{"formula": "cubic C", "sg": "Fd-3m", "case": "Si_C at the 30° Shockley partial, Burgers vector 1/6⟨112⟩, line along ⟨110⟩, glide plane (111), core structure: glide set, with its core atoms paired along the line, one defect per 10.1 Å of line", "xc": "dielectric-dependent r2SCAN hybrid on r2SCAN geometries", "remark": "the same calculation in r2SCAN missed its lab check in Si", "E_b to the dislocation (q = 0, E_b > 0 attractive) [eV]": 1.79}
{"formula": "cubic GaAs", "sg": "F-43m", "case": "As_Ga at the Ga core of the perfect 60° dislocation, Burgers vector 1/2⟨110⟩, line along ⟨110⟩, glide plane (111), core structure: glide set, with a 5/7 ring and a single period, one defect per 16.0 Å of line", "xc": "r²SCAN", "remark": "this method missed its lab check in Si", "dislocation binding energy with the Fermi level at the middle of the band gap, positive if attractive, defect charge +1 in the bulk and 0 at the dislocation core [eV]": 2.31, "E_b to the dislocation (q = 0, E_b > 0 attractive) [eV]": 2.44}